Calculated properties

r²SCAN+rVV10 run on one Mn atom on free-standing monolayer h-BN with a single N vacancy, where it lands from above, in a periodic sheet of 71 atoms finished: highest filled level relative to the vacuum (on the atom's side) = -3.65 eV, lowest empty level relative to the vacuum (on the atom's side) = -2.64 eV
r²SCAN+rVV10 run on one Pt adatom on free-standing monolayer h-BN with a four-atom hole (one N and its three neighbours) whose 6 rim atoms each carry one H, as adsorbed, periodic sheet model with 74 atoms finished: highest filled level relative to the vacuum (on the atom's side) = -5.42 eV, lowest empty level relative to the vacuum (on the atom's side) = -3.21 eV
HSE06+rVV10 on r²SCAN+rVV10 geometries run on single Nb atom on unsupported 1H-phase WS2 monolayer with a W vacancy and three of the S atoms bonded to it also missing, cut from the upper face, adsorbed from above, 77-atom sheet supercell finished: highest filled level relative to the vacuum (on the atom's side) = -5.73 eV, lowest empty level relative to the vacuum (on the atom's side) = -5.06 eV
HSE06+rVV10 on r²SCAN+rVV10 geometries run on single Cr atom on freestanding pristine monolayer 1T-HfSe2, as adsorbed, periodic sheet model with 48 atoms finished: highest filled level relative to the vacuum (on the atom's side) = -4.85 eV, lowest empty level relative to the vacuum (on the atom's side) = -4.60 eV
r²SCAN+rVV10 run on single Fe atom on unsupported monolayer hexagonal BN with a one-ring, six-atom pore, as adsorbed, periodic sheet model with 66 atoms finished: highest filled level relative to the vacuum (on the atom's side) = -5.21 eV, lowest empty level relative to the vacuum (on the atom's side) = -3.57 eV
HSE06+rVV10 on r²SCAN+rVV10 geometries run on one Sb atom on free-standing monolayer 1H-WS2 with two S vacancies, one in each face and as close as they can be, where it lands, in a periodic sheet of 79 atoms finished: highest filled level relative to the vacuum (on the atom's side) = -5.94 eV, lowest empty level relative to the vacuum (on the atom's side) = -5.25 eV
r²SCAN+rVV10 run on single Zn atom on S-deficient freestanding monolayer 1T-PtS2, with a closest pair of S atoms removed from the top and bottom surfaces, as adsorbed, periodic sheet model with 46 atoms finished: highest filled level relative to the vacuum (on the atom's side) = -5.76 eV, lowest empty level relative to the vacuum (on the atom's side) = -5.02 eV
HSE06+rVV10 on r²SCAN+rVV10 geometries run on one Hf atom on free-standing monolayer 1H-MoS2 with one Mo vacancy, where it lands, in a periodic sheet of 80 atoms finished: highest filled level relative to the vacuum (on the atom's side) = -6.31 eV, lowest empty level relative to the vacuum (on the atom's side) = -5.65 eV
r²SCAN+rVV10 run on Mo single atom on pristine 1H-phase MoTe2 monolayer, free-standing, as adsorbed, periodic sheet model with 63 atoms finished: highest filled level relative to the vacuum (on the atom's side) = -4.21 eV, lowest empty level relative to the vacuum (on the atom's side) = -3.86 eV
HSE06+rVV10 on r²SCAN+rVV10 geometries run on one Ag atom on defect-free freestanding single-layer GaSe, as adsorbed, periodic sheet model with 64 atoms finished: highest filled level relative to the vacuum (on the atom's side) = -4.22 eV, lowest empty level relative to the vacuum (on the atom's side) = -3.61 eV
HSE06+rVV10 on r²SCAN+rVV10 geometries run on single V atom on S-deficient freestanding monolayer 1T-SnS2, one S atom removed from the top surface, adsorbed from above, 47-atom sheet supercell finished: highest filled level relative to the vacuum (on the atom's side) = -6.46 eV, lowest empty level relative to the vacuum (on the atom's side) = -4.95 eV
HSE06+rVV10 on r²SCAN+rVV10 geometries run on one W atom on free-standing monolayer 1H-WSe2 with a vacancy of one W and three of its Se neighbours (cut from the upper face), adsorbed from above, 77-atom sheet supercell finished: highest filled level relative to the vacuum (on the atom's side) = -5.37 eV, lowest empty level relative to the vacuum (on the atom's side) = -4.42 eV
r²SCAN+rVV10 run on single W atom on Se-deficient freestanding monolayer 1T-PtSe2, with a closest pair of Se atoms removed from the top and bottom surfaces, as adsorbed, periodic sheet model with 46 atoms finished: highest filled level relative to the vacuum (on the atom's side) = -5.51 eV, lowest empty level relative to the vacuum (on the atom's side) = -4.99 eV
r²SCAN+rVV10 run on single Mg atom on S-deficient freestanding monolayer 1T-ZrS2, one S atom removed from the top surface, adsorbed from above, 47-atom sheet supercell (remark: the spin state depends on the k-mesh) finished: highest filled level relative to the vacuum (on the atom's side) = -4.88 eV, lowest empty level relative to the vacuum (on the atom's side) = -4.78 eV
HSE06+rVV10 on r²SCAN+rVV10 geometries run on single Sn atom on a freestanding h-BN sheet, one layer thick, with a divacancy, as adsorbed, periodic sheet model with 70 atoms finished: highest filled level relative to the vacuum (on the atom's side) = -5.94 eV, lowest empty level relative to the vacuum (on the atom's side) = -2.34 eV
r²SCAN+rVV10 run on one Mn atom on free-standing monolayer 1T-SnS2 with two S vacancies, one in each face and as close as they can be, where it lands, in a periodic sheet of 46 atoms finished: highest filled level relative to the vacuum (on the atom's side) = -6.12 eV, lowest empty level relative to the vacuum (on the atom's side) = -5.10 eV
r²SCAN+rVV10 run on single Cr atom on S-deficient freestanding monolayer 1T-PtS2, one S atom removed from the top surface, adsorbed from above, 47-atom sheet supercell finished: highest filled level relative to the vacuum (on the atom's side) = -5.70 eV, lowest empty level relative to the vacuum (on the atom's side) = -5.44 eV
HSE06+rVV10 on r²SCAN+rVV10 geometries run on Ni adatom on monolayer 1H-MoS2 (free-standing, one S vacancy in the upper face) under 2% biaxial tension, adsorbed from above, 80-atom sheet supercell finished: highest filled level relative to the vacuum (on the atom's side) = -6.16 eV, lowest empty level relative to the vacuum (on the atom's side) = -4.65 eV
r²SCAN+rVV10 run on one Na atom on a free-standing 1H-MoS2 sheet with an O impurity on one S site of the upper surface, adsorbed from above, 81-atom sheet supercell (remark: the spin state depends on the k-mesh) finished: highest filled level relative to the vacuum (on the atom's side) = -3.90 eV, lowest empty level relative to the vacuum (on the atom's side) = -3.83 eV
r²SCAN+rVV10 run on Mo single atom on defective free-standing 1H-WS2 monolayer with a seven-atom vacancy (1 W + its 6 S neighbours), as adsorbed, periodic sheet model with 74 atoms finished: highest filled level relative to the vacuum (on the atom's side) = -5.64 eV, lowest empty level relative to the vacuum (on the atom's side) = -5.29 eV
HSE06+rVV10 on r²SCAN+rVV10 geometries run on single Al atom on freestanding GaSe monolayer with one Se vacancy in the top Se layer, adsorbed from above, 63-atom sheet supercell finished: highest filled level relative to the vacuum (on the atom's side) = -5.57 eV, lowest empty level relative to the vacuum (on the atom's side) = -4.23 eV
HSE06+rVV10 on r²SCAN+rVV10 geometries run on single In adatom on a free-standing pristine hexagonal SiO2 bilayer, as adsorbed, periodic sheet model with 84 atoms finished: highest filled level relative to the vacuum (on the atom's side) = -3.13 eV, lowest empty level relative to the vacuum (on the atom's side) = -2.38 eV
HSE06+rVV10 on r²SCAN+rVV10 geometries run on W single atom on pristine 1H-phase WS2 monolayer, free-standing, as adsorbed, periodic sheet model with 81 atoms finished: highest filled level relative to the vacuum (on the atom's side) = -4.87 eV, lowest empty level relative to the vacuum (on the atom's side) = -3.95 eV
HSE06+rVV10 on r²SCAN+rVV10 geometries run on single Ta atom on unsupported monolayer hexagonal BN with a one-ring, six-atom pore, as adsorbed, periodic sheet model with 66 atoms finished: highest filled level relative to the vacuum (on the atom's side) = -5.24 eV, lowest empty level relative to the vacuum (on the atom's side) = -3.20 eV
r²SCAN+rVV10 run on single Pt atom on free-standing monolayer 1H-MoTe2 with a single Mo vacancy, as adsorbed, periodic sheet model with 62 atoms finished: highest filled level relative to the vacuum (on the atom's side) = -4.73 eV, lowest empty level relative to the vacuum (on the atom's side) = -4.19 eV
r²SCAN+rVV10 run on one Na atom on free-standing monolayer 1T-PtSe2 with one Pt vacancy, where it lands from above, in a periodic sheet of 47 atoms finished: highest filled level relative to the vacuum (on the atom's side) = -4.66 eV, lowest empty level relative to the vacuum (on the atom's side) = -4.36 eV
HSE06+rVV10 on r²SCAN+rVV10 geometries run on one Zn atom on free-standing monolayer 1H-WS2 with O in place of one S of the upper face, where it lands from above, in a periodic sheet of 81 atoms finished: highest filled level relative to the vacuum (on the atom's side) = -5.79 eV, lowest empty level relative to the vacuum (on the atom's side) = -3.94 eV
r²SCAN+rVV10 run on one Cu atom on free-standing monolayer 1T-HfS2 with two S vacancies, one in each face and as close as they can be, where it lands, in a periodic sheet of 46 atoms finished: highest filled level relative to the vacuum (on the atom's side) = -5.03 eV, lowest empty level relative to the vacuum (on the atom's side) = -4.93 eV
HSE06+rVV10 on r²SCAN+rVV10 geometries run on one V atom on free-standing monolayer h-BN with a single N vacancy, where it lands from above, in a periodic sheet of 71 atoms finished: highest filled level relative to the vacuum (on the atom's side) = -4.18 eV, lowest empty level relative to the vacuum (on the atom's side) = -2.10 eV
HSE06+rVV10 on r²SCAN+rVV10 geometries run on single Cr atom on suspended single-layer 1H-WSe2 with one V_Se in the top face, adsorbed from above, 80-atom sheet supercell finished: highest filled level relative to the vacuum (on the atom's side) = -5.01 eV, lowest empty level relative to the vacuum (on the atom's side) = -4.00 eV
r²SCAN+rVV10 run on single Cr atom on free-standing monolayer 1H-WS2 with a single W vacancy, as adsorbed, periodic sheet model with 80 atoms finished: highest filled level relative to the vacuum (on the atom's side) = -5.94 eV, lowest empty level relative to the vacuum (on the atom's side) = -4.47 eV
r²SCAN+rVV10 run on single Co atom on S-deficient freestanding monolayer 1T-HfS2, one S atom removed from the top surface, adsorbed from above, 47-atom sheet supercell (remark: the spin state depends on the k-mesh) finished: highest filled level relative to the vacuum (on the atom's side) = -4.97 eV, lowest empty level relative to the vacuum (on the atom's side) = -4.86 eV